Simulation summary

DFT-r2SCAN predicts that the (10-1) surface of CaNb2O6 (C2/m) has a surface energy σ of 0.65 J/m².
r2SCAN, for the best-conducting or the mean polarisation predicts that Ni3Pd5 (P4/mmm) has a ħω_p of the lowest plasmon (most conductive polarisation or polarisation average) of 7.88 eV.
DFT-r2SCAN predicts that BaNi2P8 (Imm2) has a maximum zone-center phonon frequency without the nonanalytic correction of 519 1/cm and a lowest optical phonon frequency of -38 1/cm.
r2SCAN+U gives Sr3Cr2Si3O12 (Ia-3d) (temperature: 600) a Γ_4ph/Γ_total of heat-carrying phonons at 600 K (r2SCAN+U, BTE) of 5.3 %.
Boltzmann equation in r2SCAN predicts that YScTe2SeS (P1) (temperature: 300) has an isotropic average of the lattice thermal conductivity tensor at room temperature (Boltzmann transport, r2SCAN meta-GGA) of 1.35 W/(m·K), a r2SCAN BTE phonon thermal conductivity κph in the direction of poorest heat conduction at room temperature of 0.90 W/(m·K), a max-to-min anisotropy ratio of the phonon thermal conductivity at room temperature from r²SCAN BTE calculations of 1.86, a r2SCAN BTE mode-averaged phonon linewidth normalized by frequency at room temperature of 3.57 % and a coherence fraction κC/(κP + κC) at room temperature from r2SCAN BTE calculations of 8.74 %.
r2SCAN's bands fitted to HSE06's (with spin-orbit coupling) predicts that GeSiBr (P-3m1) (temperature: 300, bands: hse06, carriers: electrons, doping: 19) has an Eg used (HSE06+SOC) of 1.19 eV.
an optimally tuned hybrid (PBE-based, with a spin-orbit correction) predicts that HgAl2Te4 (Pc) has a calculated Eg^dir − Eg (optimally tuned hybrid) of 0.07 eV.
Meep, on r2SCAN predicts that Ta3O (R-3c) has a wire-grid polarisation extinction ratio for 248 nm light of 30.7 dB and a WGP transmission T (λ = 248 nm) of 48 %.
DFT-r2SCAN gives PdAs2 (Pa-3) a magnetic moment per atom of 0.00 μB per atom.
r2SCAN+rVV10 gives Rb2TlP7 (P1) a calculated energy band gap of 2.09 eV.
r2SCAN, from the Fermi surface predicts that IrAl4 (C2/m) has a ⟨ħω_p⟩ of 4.42 eV.
Boltzmann equation in the hybrid HSE06 gives Cu2CdSiTeSe3 (Cm) a fractional contribution of the wave-like channel to κph at room temperature (BTE, HSE06 force constants) of 3.42 %, a ratio of κL along the most conductive direction to that along the least conductive at room temperature (Boltzmann transport, HSE06) of 1.14, a lattice thermal conductivity along the least conductive direction at room temperature (BTE, HSE06) of 2.87 W/(m·K), an avg. phonon linewidth/frequency (300 K, BTE, HSE06) of 3.46 % and an orientation-averaged phonon thermal conductivity at room temperature calculated with the HSE06 hybrid functional of 3.13 W/(m·K).